monoclinic CaO7Si2Th (C2) by r2SCAN => electron mass (at 12° from c) 0.53 m_e, electron mass (along b) 0.73 m_e, electron mass (at 12° from the normal to the bc plane) 0.75 m_e
orthorhombic barium hydride by r2SCAN => electron mass (along a) 0.56 m_e, electron mass (along b) 0.57 m_e, electron mass (along c) 0.96 m_e